Computed values

Task: estimate the TM result for ordered V2Si0.25Ge0.75 [P422] (in the Mo8SiGe3 lattice) (remark: doubtful: the cell isn't fully relaxed).
Answer: electronic DOS in a window of about ±0.4 eV centered on the Fermi energy 1.123 states/eV per atom

Q: What does TM give for ordered Ta0.5Nb0.5Ru [Imma]?
A: The electronic DOS in a window of about ±0.4 eV centered on the Fermi energy is 0.904 states/eV per atom and the TaRu–NbRu mixing energy (Cmmm endmembers as reference) is 0.387 meV/atom.

Task: estimate the r²SCAN+rVV10 result for TaNb3Se2 [P4mm].
Answer: electronic DOS in a window of about ±0.4 eV centered on the Fermi energy 0.535 states/eV per atom

Q: What does DFT-r2SCAN give for LiNi2Au9 [P-3m1] (in the LiPd2Au9 lattice) (remark: doubtful: the average over energy may be far from the value at the Fermi level itself, and can even change the other way)?
A: The electronic DOS in a window of about ±0.4 eV centered on the Fermi energy is 0.648 states/eV per atom.

Task: estimate the DFT-PBEsol result for zinc telluride [P63/mmc].
Answer: electronic DOS in a window of about ±0.4 eV centered on the Fermi energy 0.329 states/eV per atom

Task: estimate the HSEsol+SOC result for ZrReSn2S8 [C2/m].
Answer: electronic DOS in a window of about ±0.4 eV centered on the Fermi energy 0.269 states/eV per atom

Q: What does PBEsol+D3(BJ) give for NaLi2Se8S [Imm2]?
A: The electronic DOS in a window of about ±0.4 eV centered on the Fermi energy is 0.297 states/eV per atom.

Q: What does DFT-PBEsol give for Y10PN [P2/m] (+1% isotropic strain within the (001) plane)?
A: The electronic DOS in a window of about ±0.4 eV centered on the Fermi energy is 1.234 states/eV per atom, the strain-induced change in total energy is 2.069 meV/atom and the mean in-plane stress σ∥ (positive = tensile) is 1.153 GPa.

Q: What does TPSS give for TiV3Mo2Ru2N4 [C2]?
A: The electronic DOS in a window of about ±0.4 eV centered on the Fermi energy is 0.669 states/eV per atom.

Task: estimate the rVV10 result for Ba2Sb [I4/mmm] (remark: doubtful).
Answer: electronic DOS in a window of about ±0.4 eV centered on the Fermi energy 0.698 states/eV per atom

Task: estimate the SG4 result for LuGeS [P4/nmm].
Answer: electronic DOS in a window of about ±0.4 eV centered on the Fermi energy 0.311 states/eV per atom

Task: estimate the DFT-HSE06 result for Zr2S [P-3m1].
Answer: electronic DOS in a window of about ±0.4 eV centered on the Fermi energy 0.316 states/eV per atom

Task: estimate the DFT-HSE06 result for TiRh2 [P2/m].
Answer: electronic DOS in a window of about ±0.4 eV centered on the Fermi energy 0.464 states/eV per atom

Q: What does rev-vdW-DF2 give for Sn2PbGeSe8 [P2/m] (+1.5% shear strain between [100] and [010])?
A: The electronic DOS in a window of about ±0.4 eV centered on the Fermi energy is 0.549 states/eV per atom.

Task: estimate the r²SCAN+D3(BJ) result for TaNbCSe2 [C2/m].
Answer: electronic DOS in a window of about ±0.4 eV centered on the Fermi energy 0.217 states/eV per atom, highest Gamma-point phonon wavenumber of the calculated cell 611.9 cm⁻¹ and Nb2CSe2–Ta2CSe2 mixing energy (R-3m endmembers as reference) -2.054 meV/atom

Q: What does DFT (LDA) give for PdPtAl4 [P4/mmm] (remark: doubtful)?
A: The electronic DOS in a window of about ±0.4 eV centered on the Fermi energy is 0.333 states/eV per atom.